Formula & Case & Functional & Remark & Result \\
\hline
the gas-phase protolysis Rh(CH2CHCHCH2)Cp + N2H4 → Rh(CH2CHCHCH2)(NH2NH) + CpH & - & PBE0-D3(BJ)//ωB97X-D3(BJ) & the same calculation in ωB97M-V missed its lab check on activation energies; the saddle lies below the separated products & activation enthalpy ΔH‡ at 298 K for the singlet pathway from isolated reactants 124.8 kJ/mol \\
gas-phase reaction Co(MeCp)(chd) + H2 → CoH(chd) + MeCpH & chd: 1,3-cyclohexadiene & ωB97M-V//PBE0-D3(BJ) & not checked against measurements; the products need a change of spin; oxidative addition wasn't searched & single-step enthalpy barrier at 298 K from separated reactants 207.5 kJ/mol; Gibbs free energy of activation at 298 K and 1 bar (one step, relative to separated reactants) 243 kJ/mol; Gibbs free energy of activation at 500 K and 1 bar (one step, relative to separated reactants) 268 kJ/mol; Gibbs free energy of activation at 700 K and 1 bar (one step, relative to separated reactants) 294 kJ/mol \\
gas-phase reaction SiEt(OMe)3 → SiH(OMe)3 + C2H4 & - & r2SCAN-D4//PBE0-D3(BJ) & not checked against measurements & single-step enthalpy barrier at 298 K 326.7 kJ/mol \\
gas-phase reaction Al(CH3CH(CH3)O)(CH3)2 + SiCl(OSiH3)3 → Al(CH3)2Cl + Si(OSiH3)3(OCH(CH3)2) & second reactant: a molecular model of a chloride; surface modeled: silica & ωB97M-V//ωB97X-D3(BJ) & not checked against measurements & activation enthalpy ΔH‡ at 298 K for the singlet pathway from isolated reactants -37.0 kJ/mol \\
gas-phase reaction Ir(MeCp)(cod) + NH3 → Ir(NH2)(cod) + MeCpH & cod: 1,5-cyclooctadiene & ωB97M-V & not checked against measurements; the saddle lies below the separated products; the barrier from the reactants' complex may be much higher & single-step enthalpy barrier at 298 K from separated reactants 149.1 kJ/mol; Gibbs free energy of activation at 298 K and 1 bar (one step, relative to separated reactants) 197 kJ/mol; Gibbs free energy of activation at 500 K and 1 bar (one step, relative to separated reactants) 230 kJ/mol; Gibbs free energy of activation at 700 K and 1 bar (one step, relative to separated reactants) 263 kJ/mol; entropy of the transition state relative to the separated reactants at 298 K and 1 bar, single step -161 J/(mol K) \\
gas-phase reaction BH2(vinyl) → BH + C2H4 & - & PBE0-D3(BJ) & not checked against measurements; the saddle lies below the separated products & single-step enthalpy barrier at 298 K 219.1 kJ/mol; entropy of activation at 298 K and 1 bar (one step) -6 J/(mol K) \\
ligand-exchange pathway from WOCl₄ + SiH₂I₂ to WOCl₃I + SiH₂ClI in the gas phase & - & r2SCAN-D4//ωB97X-D3(BJ) & not checked against measurements & activation enthalpy ΔH‡ at 298 K for the singlet pathway from isolated reactants 80.3 kJ/mol \\
the gas-phase reaction SiHMe3 + HF → SiMe3F + H2 & - & PBE0-D3(BJ) & not checked against measurements; the barrier from the reactants' complex may be much higher & single-step enthalpy barrier at 298 K from separated reactants 109.0 kJ/mol; entropy of the transition state relative to the separated reactants at 298 K and 1 bar, single step -133 J/(mol K) \\